tetragonal Sc<sub>2</sub>Ac<sub>2</sub>Ge<sub>2</sub>C (I4/mmm) by r²SCAN => calculated electronic band gap E<sub>g</sub> with SOC included 0.00 eV
SrPdZnSi2 (I-4m2) by r²SCAN => wavelength of the reflectance dip 670 nm, reflectivity at the dip 35 %